{"formula": "LiSrP", "sg": "P-6m2", "case": "+2.4% biaxial strain in the (11-20) plane, other dimensions held", "xc": "HSE06", "remark": "without LO-TO splitting", "highest Γ-point phonon frequency [1/cm]": 413}
{"formula": "Rh-Cd compound Rh5Cd", "sg": "P4/mmm", "case": "-1.2% uniaxial deformation along [110]", "xc": "r2SCAN", "remark": "without LO-TO splitting", "highest Γ-point phonon frequency [1/cm]": 234}
{"formula": "1T-TaSe2", "xc": "HSE06+D3(BJ)", "remark": "without LO-TO splitting", "highest Γ-point phonon frequency [1/cm]": 289}
{"formula": "Al2In2N3As", "sg": "Cmm2", "xc": "PBEsol", "remark": "without LO-TO splitting", "highest Γ-point phonon frequency [1/cm]": 608}
{"formula": "AlZnSbTe", "sg": "R3m", "case": "-2% uniaxial deformation along [1-100]", "xc": "PBEsol", "remark": "without LO-TO splitting", "highest Γ-point phonon frequency [1/cm]": 323}
{"formula": "GeSiC", "sg": "Imm2", "case": "-1.5% uniaxial deformation along [100]", "xc": "PBEsol", "remark": "without LO-TO splitting", "highest Γ-point phonon frequency [1/cm]": 681}
{"formula": "Ag2CO3", "sg": "P21/m", "case": "at 7.5 GPa", "xc": "HSE06", "remark": "without LO-TO splitting", "highest Γ-point phonon frequency [1/cm]": 1608}
{"formula": "CaTaN2", "sg": "R-3m", "xc": "r2SCAN", "remark": "without LO-TO splitting", "highest Γ-point phonon frequency [1/cm]": 630}
{"formula": "Ba2LaFeO6", "sg": "Fm-3m", "xc": "r2SCAN", "remark": "not the ground state; without LO-TO splitting", "highest Γ-point phonon frequency [1/cm]": 711}
{"formula": "orthorhombic SnS", "sg": "Pnma", "case": "biaxially strained by +2% in the (100) plane", "xc": "PBEsol", "remark": "doubtful: it relaxed to a cell whose proportions differ from the given one's by over 8%; without LO-TO splitting", "highest Γ-point phonon frequency [1/cm]": 281}
{"formula": "Ag-Ga-Al compound AgGa2Al5", "sg": "Fmmm", "xc": "PET-MAD-S 1.6 (machine-learned potential)", "remark": "without LO-TO splitting", "highest Γ-point phonon frequency [1/cm]": 318}
{"formula": "Mg-La-Zn compound Mg2LaZn2", "sg": "I4/mmm", "xc": "HISS+SOC", "remark": "without LO-TO splitting", "highest Γ-point phonon frequency [1/cm]": 258}